Simulation summary

| Compound | System | Theory | Remark | Initial-state O 1s binding-energy shift (relative to its element's mean in the defect-free film) [eV] | Initial-state O 1s binding-energy shift (relative to the same atom without the defect) [eV] |
|---|---|---|---|---|---|
| a-InGaZnO4 | O atom (bonded to 2 In and 1 Ga; 3.82 Å from the defect) at an O vacancy holding two H (charge +2; as one H on metal and a hydroxyl; the missing O was bonded to 3 In; nearest metals In at 2.0 Å, In at 2.1 Å, In at 2.3 Å, Zn at 3.1 Å and In at 3.2 Å) | r2SCAN | not checked against measurements; a learned potential made the glass; without the cell's charged background, about 0.2 eV higher per unit of positive charge; with the core hole its sign may differ | -0.09 | -0.29 |